Cu(111) under 1.5% of biaxial tension
functional: r²SCAN+rVV10
E_d − E_F (outermost-layer Cu atoms): -2.58 eV